Simulation summary

formula	theory	remark	0 K thermochemical limit for the reaction [eV]
reaction RhBr3(g) + e⁻ → RhBr2⁻(g) + Br(g)	B2GP-PLYP-D3(BJ)//ωB97X-D3(BJ)	not checked against measurements; a ground state's spin is unsure	-1.44